DFT results

Crystal & Case & Method & Remark & Result \\
\hline
Ge vacancy near the interface between SiO2 and relaxed Si0.25Ge0.75(001) & depth in Si0.25Ge0.75 = 9.0 Å relative to interface 2, first-shell neighbours 3×Ge, 1×Si & HSE & one site in one model; this method missed its lab check & isotropic Si-29 hyperfine coupling of the atom with the most spin (charge state -3) -423.2 MHz \\
a C vacancy near the interface of SiO2 on 4H-SiC(11-20) & 6.9 Å into the 4H-SiC from interface 1, at a site bonded to 4 Si & HSE & one site in one model; this method missed its lab check & isotropic Si-29 hyperfine coupling of the atom with the most spin (charge state -1) -320.9 MHz \\
an O vacancy with added F near the interface of amorphous La2O3 on amorphous SiO2 & 0.5 Å into the amorphous La2O3 from interface 1 & HSE & one site in one model; this method missed its lab check & isotropic Si-29 hyperfine coupling of the atom with the most spin (charge state 0) -885.5 MHz \\
near-interface H interstitial in SiO2/Si(110) & within amorphous SiO2, 1.3 Å off interface 1, attached to 2 Si in charge state q = +1, to 1 Si in charge state q = -1 & HSE & one site in one model; its rebonding leaves an atom further out short of a bond; this method missed its lab check & isotropic Si-29 hyperfine coupling of the atom with the most spin (charge state 0) -240.1 MHz \\
interstitial O near the interface of HfO2/SiO2 on Si(110) & 0.7 Å into the amorphous SiO2 from interface 1, the upper (110) face of Si against SiO2, bonded to 2 Si at charge 0, bonded to 2 Si at charge -2 & HSE & one site in one model; its rebonding leaves an atom further out short of a bond; its depth differs with its charge; this method missed its lab check & isotropic Si-29 hyperfine coupling of the atom with the most spin (charge state -1) -376.3 MHz \\
a Si vacancy near the interface of Si2N2O on Si(001) & 5.0 Å into the Si from interface 2, at a site bonded to 4 Si & HSE & one site in one model; this method missed its lab check & isotropic Si-29 hyperfine coupling of the atom with the most spin (charge state -1) -397.5 MHz \\
missing oxygen atom near the interface of o-HfO2(100) on a-SiO2 & 2.1 Å from interface 2 in a-SiO2, coordinated by 2 Si & HSE & one site in one model; this method missed its lab check & isotropic Si-29 hyperfine coupling of the atom with the most spin (charge state +1) -230.2 MHz \\
interstitial H atom near the interface of SiO2 with GaN(1-100) & depth of 0.1 Å in amorphous SiO2 from interface 1, 1 O neighbor(s) in charge state +1, 1 Si neighbor(s) in charge state -1 & HSE & one site in one model; the H stays a proton, with its electrons on the stack's own atoms; this method missed its lab check & isotropic Si-29 hyperfine coupling of the atom with the most spin (charge state 0) -882.4 MHz \\
nitrogen-vacancy–hydrogen complex near the interface of Si3N4-capped polar GaN & 1.2 Å inside the a-Si3N4 layer, measured from interface 1 with the Ga-face (0001) of GaN & HSE & one site in one model; this method missed its lab check & isotropic Si-29 hyperfine coupling of the atom with the most spin (charge state +1) -397.5 MHz \\
Si vacancy plus 2 H atoms near the interface of HfO2 on an Si(001) substrate & depth 3.1 Å in the Si, upper (001) face against HfO2, interface 1 & HSE & one site in one model; this method missed its lab check & isotropic Si-29 hyperfine coupling of the atom with the most spin (charge state -1) -412.4 MHz \\
Ge vacancy near the SiO2/strained Si0.5Ge0.5(001) interface (in-plane lattice parameter of Si) & depth in Si0.5Ge0.5 = 4.9 Å relative to interface 2, first-shell neighbours 2×Ge, 2×Si & HSE & one site in one model; this method missed its lab check & isotropic Si-29 hyperfine coupling of the atom with the most spin (charge state -1) -415.0 MHz \\